The reaction HF(g) → HF(surface, split or whole) on HF-adsorbed GaN(10-10) (surface density 1.0 HF nm⁻², no preadsorbed species) (cell area 0.99 nm²) was studied in r2SCAN+rVV10 (remark: not checked against measurements), where its mean energy of reaction for building up this coverage from zero equals -2.81 eV.

The reaction O(surface) + 2 HBr(g) → 2 Br(surface) + H2O(g) on m-HfO2(-111), clean before modification, with 1.5 O nm⁻² converted to 2 Br each (cell area 1.31 nm²) was studied in rev-vdW-DF2//r2SCAN+rVV10 (remark: not checked against measurements), where its mean energy of reaction for building up this coverage from zero equals -2.00 eV and its interval-averaged reaction energy (coverage from 0.8/nm² to the current coverage) equals -1.90 eV.

Within r2SCAN+rVV10, the reaction O(surface) + F2(g) → 2 F(surface) + 1/2 O2(g) on initially bare MgO(100) after substitution of 0.7 O per nm², each by 2 F (cell area 1.41 nm²) (remark: not checked against measurements) is found to have a mean energy of reaction for building up this coverage from zero of -4.63 eV.

The reaction NH2(surface) + 1/2 Cl2(g) → Cl(surface) + 1/2 N2(g) + H2(g) on rearranged form of α-cristobalite SiO2(101) with NH2, after replacing 1.2 NH2 per nm² by Cl (cell area 1.63 nm²) was studied in rev-vdW-DF2//r2SCAN+rVV10 (remark: not checked against measurements; the surface is metastable, as it has a lower form), where its mean energy of reaction for building up this coverage from zero equals -0.30 eV.

Within r2SCAN+rVV10, the reaction H(g) → H(surface) on 4H-SiC(0001), with one H on each top Si atom, after adsorbing 12.2 H per nm² (cell area 0.98 nm²) (remark: this method missed its lab check on metals; a rebuilt layer, which a real surface needn't reach; on the hexagonally stacked one of this polytype's two terraces) is found to have a mean energy of reaction for building up this coverage from zero of -2.13 eV.

Within RPBE//r2SCAN+rVV10, the reaction 1/2 I2(g) → I(surface) on Cu(110) + 11.2 I/nm² (adsorbed on the bare surface) (cell area 0.72 nm²) (remark: r2SCAN+rVV10 missed its lab check; a rebuilt layer, which a real surface needn't reach) is found to have a mean energy of reaction for building up this coverage from zero of -0.75 eV and an interval-averaged reaction energy (coverage from 8.4/nm² to the current coverage) of -0.48 eV.

The reaction 1/2 Cl2(g) → Cl(surface) on rearranged form of bare C54-TiSi2(001), after adsorbing 7.7 Cl per nm² (cell area 1.57 nm²) was studied in r2SCAN+rVV10 (remark: not checked against measurements; a rebuilt layer, which a real surface needn't reach), where its mean energy of reaction for building up this coverage from zero equals -2.45 eV and its interval-averaged reaction energy (coverage from 5.1/nm² to the current coverage) equals -1.76 eV.

Within HSE06//r2SCAN+rVV10, the reaction F(g) → F(surface) on initially clean Si(100)-p(2×2) with buckled dimers after adsorption of 6.8 F atoms per nm² (cell area 1.18 nm²) (remark: r2SCAN+rVV10 missed its lab check on metals) is found to have a mean energy of reaction for building up this coverage from zero of -5.55 eV.

The reaction N(surface) + 3/2 Cl2(g) → 3 Cl(surface) + 1/2 N2(g) on initially bare TiN(111), ending in Ti, after replacing 1.1 N per nm² by 3 Cl each (cell area 0.93 nm²) was studied in r2SCAN+rVV10 (remark: not checked against measurements; its electronic state is in doubt), where its mean energy of reaction for building up this coverage from zero equals -8.22 eV.

Within rev-vdW-DF2//r2SCAN+rVV10, the reaction O(g) → O(surface) on dimerized Si0.5Ge0.5(100) (2×1) with one Cl at each end of every dimer, after O adsorption at an areal density of 1.6 atoms per nm² (cell area 1.23 nm²) (remark: r2SCAN+rVV10 missed its lab check on metals; a rebuilt layer, which a real surface needn't reach; one random arrangement of the alloy) is found to have a mean energy of reaction for building up this coverage from zero of -6.59 eV.

The reaction O(surface) + 2 HF(g) → 2 F(surface) + H2O(g) on (010)-oriented α-phase MoO3 (initially adsorbate-free) with 2 F substituted per O removed, at 7.0 O removed per nm² (cell area 1.29 nm²) was studied in rev-vdW-DF2//r2SCAN+rVV10 (remark: not checked against measurements; a rebuilt layer, which a real surface needn't reach; the slab may be too thin), where its mean energy of reaction for building up this coverage from zero equals -0.39 eV and its interval-averaged reaction energy (coverage from 5.4/nm² to the current coverage) equals -0.51 eV.

Within r2SCAN+rVV10, the reaction O(surface) + 2 HF(g) → 2 F(surface) + H2O(g) on initially bare amorphous Al2O3 surface after substitution of 2 F for each of 2.7 O atoms per nm² (cell area 1.11 nm²) (remark: not checked against measurements; a rebuilt layer, which a real surface needn't reach; one patch of a glass that a learned potential made; the slab may be too thin) is found to have a mean energy of reaction for building up this coverage from zero of -2.56 eV and an interval-averaged reaction energy (coverage from 0.9/nm² to the current coverage) of -2.21 eV.

The reaction I(g) → I(surface) on Ag(111) + 4.6 I/nm² (adsorbed on the bare surface) (cell area 0.86 nm²) was studied in RPBE//r2SCAN+rVV10 (remark: r2SCAN+rVV10 missed its lab check), where its mean energy of reaction for building up this coverage from zero equals -1.98 eV.

The reaction HF(g) → HF(surface, split or whole) on initially bare rutile TiO2(110), after adsorbing 3.5 HF per nm² (1.15 nm² cell) was studied in RPBE//r2SCAN+rVV10 (remark: not checked against measurements; a rebuilt layer, which a real surface needn't reach; sensitive to the slab's thickness), where its mean energy of reaction for building up this coverage from zero equals -0.92 eV and its interval-averaged reaction energy (coverage from 2.6/nm² to the current coverage) equals -0.84 eV.

The reaction HF(g) → HF(surface, split or whole) on hydroxylated bixbyite Y2O3(111), with 3.1 bridging OH per nm², after adsorbing 1.0 HF per nm² (1.94 nm² cell) was studied in RPBE//r2SCAN+rVV10 (remark: not checked against measurements), where its mean energy of reaction for building up this coverage from zero equals -1.71 eV and its interval-averaged reaction energy (coverage from 0.5/nm² to the current coverage) equals -1.52 eV.

The reaction NH3(g) → N(surface) + 3/2 H2(g) on Ir(111) + 1.3 N/nm² (adsorbed on the bare surface) (cell area 0.76 nm²) was studied in RPBE//r2SCAN+rVV10 (remark: r2SCAN+rVV10 missed its lab check), where its mean energy of reaction for building up this coverage from zero equals 0.96 eV.

Within r2SCAN+rVV10, the reaction HCl(g) → Cl(surface) + 1/2 H2(g) on (010) face of orthorhombic NiSi (Pnma, b shortest), initially bare, with chlorine adsorbed at an areal density of 0.9 atoms nm⁻² (cell area 1.13 nm²) (remark: not checked against measurements; the starting surface has a lower form) is found to have a mean energy of reaction for building up this coverage from zero of -1.64 eV.

Within rev-vdW-DF2//r2SCAN+rVV10, the reaction Cl(g) → Cl(surface) on Ni(111) + 14.4 Cl/nm² (adsorbed on the bare surface) (cell area 0.62 nm²) (remark: r2SCAN+rVV10 missed its lab check; a rebuilt layer, which a real surface needn't reach; its electronic state is in doubt) is found to have a mean energy of reaction for building up this coverage from zero of -2.75 eV.

Within rev-vdW-DF2//r2SCAN+rVV10, the reaction HF(g) → HF(surface, split or whole) on (111)-oriented bixbyite In2O3 fluorinated to 3.4 bridging F per nm² and then covered with 1.1 adsorbed HF per nm² (cell area 1.78 nm²) (remark: not checked against measurements; a rebuilt layer, which a real surface needn't reach) is found to have a mean energy of reaction for building up this coverage from zero of -0.99 eV and an interval-averaged reaction energy (coverage from 0.6/nm² to the current coverage) of -0.92 eV.

The reaction F(g) → F(surface) on Al(111) + 7.3 F/nm² (adsorbed on the bare surface) (cell area 0.83 nm²) was studied in RPBE//r2SCAN+rVV10 (remark: r2SCAN+rVV10 missed its lab check; a rebuilt layer, which a real surface needn't reach), where its mean energy of reaction for building up this coverage from zero equals -5.06 eV.

Within HSE06//r2SCAN+rVV10, the reaction NH2(surface) + 1/2 Cl2(g) → Cl(surface) + 1/2 N2(g) + H2(g) on rearranged form of amorphous Si3N4 with NH2 and NH, after replacing 2.6 NH2 per nm² by Cl (1.16 nm² cell) (remark: not checked against measurements; its edge-sharing tetrahedra may be unusually reactive; one patch of a glass that a learned potential made) is found to have a mean energy of reaction for building up this coverage from zero of -0.29 eV.

Within RPA@PBEsol//r2SCAN+rVV10, the reaction HCl(g) → HCl(surface, split or whole) on HCl-adsorbed AlN(10-10) (surface density 2.2 HCl nm⁻², no preadsorbed species) (cell area 0.93 nm²) (remark: not checked against measurements) is found to have a mean energy of reaction for building up this coverage from zero of -3.51 eV.

The reaction 1/2 Cl2(g) → Cl(surface) on RuAl(110) + 12.0 Cl/nm² (adsorbed on the bare surface) (cell area 1.00 nm²) was studied in RPBE//r2SCAN+rVV10 (remark: r2SCAN+rVV10 missed its lab check; a rebuilt layer, which a real surface needn't reach; r2SCAN+rVV10's magnetism here may be an artefact), where its mean energy of reaction for building up this coverage from zero equals -1.46 eV and its interval-averaged reaction energy (coverage from 8.0/nm² to the current coverage) equals -1.00 eV.

The reaction 1/2 F2(g) → F(surface) on InP(110) + 2.7 F/nm² (adsorbed on the bare surface) (cell area 1.47 nm²) was studied in HSE06//r2SCAN+rVV10 (remark: r2SCAN+rVV10 missed its lab check on metals; a rebuilt layer, which a real surface needn't reach), where its mean energy of reaction for building up this coverage from zero equals -3.32 eV and its interval-averaged reaction energy (coverage from 1.4/nm² to the current coverage) equals -3.63 eV.

The reaction Cl(g) → Cl(surface) on Mo(100) + 2.5 Cl/nm² (adsorbed on the bare surface) (cell area 0.79 nm²) was studied in RPBE//r2SCAN+rVV10 (remark: r2SCAN+rVV10 missed its lab check; r2SCAN+rVV10's magnetism here may be an artefact), where its mean energy of reaction for building up this coverage from zero equals -4.16 eV.

Within r2SCAN+rVV10, the reaction O(surface) + 2 HCl(g) → 2 Cl(surface) + H2O(g) on initially clean rutile SnO2(110) with 1.6 O atoms per nm² each replaced by 2 Cl atoms (cell area 1.29 nm²) (remark: not checked against measurements; sensitive to the slab's thickness) is found to have a mean energy of reaction for building up this coverage from zero of -2.36 eV and an interval-averaged reaction energy (coverage from 0.8/nm² to the current coverage) of -2.38 eV.

Within HSE06//r2SCAN+rVV10, the reaction O(surface) + F2(g) → 2 F(surface) + 1/2 O2(g) on m-ZrO2(-111), clean before modification, with 1.5 O nm⁻² converted to 2 F each (cell area 1.33 nm²) (remark: not checked against measurements) is found to have a mean energy of reaction for building up this coverage from zero of -5.42 eV.

Within rev-vdW-DF2//r2SCAN+rVV10, the reaction H2O(g) → O(surface) + H2(g) on initially bare NiAl(110), after adsorbing 13.0 O per nm² (0.92 nm² cell) (remark: r2SCAN+rVV10 missed its lab check; a rebuilt layer, which a real surface needn't reach; r2SCAN+rVV10's magnetism here may be an artefact) is found to have a mean energy of reaction for building up this coverage from zero of -1.51 eV.

Within r2SCAN+rVV10, the reaction N(g) → N(surface) on initially bare Ge(100), with buckled dimers (p(2×2)), after adsorbing 6.3 N per nm² (1.28 nm² cell) (remark: this method missed its lab check on metals; a rebuilt layer, which a real surface needn't reach) is found to have a mean energy of reaction for building up this coverage from zero of -4.68 eV.

Within r2SCAN+rVV10, the reaction 1/2 Cl2(g) → Cl(surface) on Pt(110) + 4.6 Cl/nm² (adsorbed on the bare surface) (cell area 0.87 nm²) (remark: this method missed its lab check; its electronic state is in doubt; r2SCAN+rVV10's magnetism here may be an artefact) is found to have a mean energy of reaction for building up this coverage from zero of -2.18 eV and an interval-averaged reaction energy (coverage from 2.3/nm² to the current coverage) of -2.16 eV.

The reaction HCl(g) → HCl(surface, split or whole) on reconstructed hydroxylated hexagonal La2O3(0001) with OH groups after adsorption of 6.7 HCl/nm² (cell area 1.20 nm²) was studied in RPBE//r2SCAN+rVV10 (remark: not checked against measurements; a rebuilt layer, which a real surface needn't reach), where its mean energy of reaction for building up this coverage from zero equals -1.50 eV and its interval-averaged reaction energy (coverage from 5.0/nm² to the current coverage) equals -2.02 eV.

Within r2SCAN+rVV10, the reaction Br(g) → Br(surface) on initially bare Au(100), after adsorbing 5.9 Br per nm² (1.34 nm² cell) (remark: this method missed its lab check) is found to have a mean energy of reaction for building up this coverage from zero of -2.64 eV.